compound, case, method, remark, activation barrier relative to the adsorbed state [eV], TS energy relative to separated reactants [eV]
amorphous SiO2 with 4.1 OH/nm², "reaction OH* + toluidine → C7H8N* + H2O (toluidine = p-toluidine), lateral cell area: 1.45 nm²", HSE06-D3(BJ)//r2SCAN+rVV10, r2SCAN+rVV10 missed its lab check on barriers; one patch of a glass that a learned potential made; the slab has a lower form, 1.77, 0.49